monoclinic Zr2NbTe6 (C2/m) was studied in r2SCAN+rVV10, where its net magnetic moment μ equals 0.0 μ_B/atom. Within r2SCAN, tetragonal Ag2InTeSe4 (I-4m2) is found to have an electronic density of states at the Fermi level N(EF) of 0.28 per eV per atom. monoclinic Ba3Ag2Bi4 (C2/m) was studied in r2SCAN+rVV10, where its n(Bi 6p) per atom summed over filled states equals 4.2 and its occupied Bi 6p band center relative to the Fermi level equals -2.18 eV. triclinic MnC6H2O4N2·2H2O (P-1) was studied in r2SCAN+rVV10, where its bulk/shear modulus ratio equals 2.13, its compressional wave velocity equals 4.81 km/s, its transverse wave speed cT equals 2.58 km/s, its average elastic wave velocity vm equals 2.89 km/s, its θD equals 407 K and its κph,min equals 1.2 W/m·K.